First-principles data

Formula	Space group	Case	Method	Remark	Result
AgAl<sub>5</sub>	C2/m, monoclinic	(100) slab, 21.2 Å film	GGA-PBE	-	average nearest-neighbor distance 2.837 Å; height difference between the highest and lowest nuclei in the film 18.92 Å; closest atom–atom distance 2.828 Å
zinc-blende aluminium arsenide	-	(110) slab, 4.1 Å film	GGA-PBE	-	average nearest-neighbor distance 2.414 Å; height difference between the highest and lowest nuclei in the film 2.485 Å; closest atom–atom distance 2.414 Å
C14 ScMn<sub>2</sub>	-	(10-10) slab, 8.4 Å film	GGA-PBEsol	doubtful	average nearest-neighbor distance 2.415 Å; height difference between the highest and lowest nuclei in the film 7.182 Å; closest atom–atom distance 2.149 Å
SrCd2As2	P-3m1	(0001) surface, 22.0 Å film	GGA-PBEsol	-	average nearest-neighbor distance 2.768 Å; height difference between the highest and lowest nuclei in the film 19.66 Å; closest atom–atom distance 2.614 Å
ordered Mg<sub>0.8</sub>Cd<sub>0.2</sub>O	Immm, orthorhombic	(010) slab, 8.7 Å film	GGA-PBEsol	-	average nearest-neighbor distance 2.125 Å; height difference between the highest and lowest nuclei in the film 6.919 Å; closest atom–atom distance 2.067 Å
Co<sub>2</sub>Pd	Immm, orthorhombic	(001) slab, 4.0 Å film	GGA-PBEsol	-	average nearest-neighbor distance 2.419 Å; height difference between the highest and lowest nuclei in the film 2.388 Å; closest atom–atom distance 2.388 Å
TaNbSe<sub>3</sub>	P2<sub>1</sub>/m, monoclinic	(010) slab, 6.9 Å film	GGA-PBE	-	average nearest-neighbor distance 2.503 Å; height difference between the highest and lowest nuclei in the film 6.134 Å; closest atom–atom distance 2.423 Å
HfTi3N4	P4/mmm	(110) surface, 10.9 Å film	GGA-PBE	-	average nearest-neighbor distance 2.086 Å; height difference between the highest and lowest nuclei in the film 8.910 Å; closest atom–atom distance 2.024 Å
Ga3As2Sb	I-4m2	(100) surface, 6.2 Å film	GGA-PBEsol	-	average nearest-neighbor distance 2.499 Å; height difference between the highest and lowest nuclei in the film 4.843 Å; closest atom–atom distance 2.460 Å
corundum-type In2O3	R-3c	(0001) surface, 12.3 Å film	r2SCAN meta-GGA	-	average nearest-neighbor distance 2.090 Å; height difference between the highest and lowest nuclei in the film 10.07 Å; closest atom–atom distance 1.990 Å
1T-stannic selenide	-	two-dimensional structure, 2 layers	PBE+D3(BJ)	-	average nearest-neighbor distance 2.730 Å; height difference Δz between the highest and lowest atoms 9.196 Å; average interlayer spacing 6.001 Å
LaLuN<sub>2</sub>	P4/mmm, tetragonal	(110) slab, 9.9 Å film	DFT-LDA	-	average nearest-neighbor distance 2.309 Å; height difference between the highest and lowest nuclei in the film 7.763 Å; closest atom–atom distance 2.161 Å
SrFe<sub>2</sub>As<sub>2</sub> (strontium iron arsenide)	I4/mmm, tetragonal	(101) slab, 3.7 Å film	GGA-PBEsol	doubtful	average nearest-neighbor distance 2.435 Å; height difference between the highest and lowest nuclei in the film 3.400 Å; closest atom–atom distance 2.250 Å
TiMoN2	P-3m1	(10-10) surface, 4.9 Å film	DFT-LDA	-	average nearest-neighbor distance 2.021 Å; height difference between the highest and lowest nuclei in the film 3.613 Å; closest atom–atom distance 1.942 Å
Na2Au	I4/mcm	(101) surface, 4.4 Å film	GGA-PBEsol	-	average nearest-neighbor distance 2.874 Å; height difference between the highest and lowest nuclei in the film 3.152 Å; closest atom–atom distance 2.730 Å
YSc<sub>2</sub>N<sub>3</sub>	P-3m1, trigonal	(10-10) slab, 11.4 Å film	GGA-PBE	-	average nearest-neighbor distance 2.150 Å; height difference between the highest and lowest nuclei in the film 9.872 Å; closest atom–atom distance 1.994 Å
Cu2O	Pn-3m	(111) surface, 9.8 Å film	GGA-PBEsol	-	average nearest-neighbor distance 1.829 Å; height difference between the highest and lowest nuclei in the film 8.701 Å; closest atom–atom distance 1.806 Å
rhombohedral germanium(II) telluride	-	(11-20) slab, 6.3 Å film	r2SCAN meta-GGA	-	average nearest-neighbor distance 2.647 Å; height difference between the highest and lowest nuclei in the film 4.057 Å; closest atom–atom distance 2.537 Å
ordered SrZr<sub>0.5</sub>Ti<sub>0.5</sub>O<sub>3</sub>	I4/m, tetragonal	(100) slab, 5.6 Å film	GGA-PBEsol	-	average nearest-neighbor distance 2.004 Å; height difference between the highest and lowest nuclei in the film 4.773 Å; closest atom–atom distance 1.770 Å
TaWMo	P3m1, trigonal	(11-20) slab, 6.8 Å film	GGA-PBE	-	average nearest-neighbor distance 2.714 Å; height difference between the highest and lowest nuclei in the film 4.576 Å; closest atom–atom distance 2.686 Å
Mg2Sn	P-62m	(10-10) surface, 4.9 Å film	DFT-LDA	-	average nearest-neighbor distance 2.967 Å; height difference between the highest and lowest nuclei in the film 3.142 Å; closest atom–atom distance 2.939 Å
CoNiSi2	Pmm2	(110) surface, 8.7 Å film	GGA-PBE	-	average nearest-neighbor distance 2.309 Å; height difference between the highest and lowest nuclei in the film 6.699 Å; closest atom–atom distance 2.244 Å
MnFeB<sub>2</sub>	Pmc2<sub>1</sub>, orthorhombic	(010) slab, 8.1 Å film	GGA-PBEsol	-	average nearest-neighbor distance 1.922 Å; height difference between the highest and lowest nuclei in the film 6.869 Å; closest atom–atom distance 1.704 Å
ScGeSbTe4	R3m	sheet, 1 layer	rev-vdW-DF2	-	average nearest-neighbor distance 2.929 Å; height difference Δz between the highest and lowest atoms 10.63 Å; cell length a 4.187 Å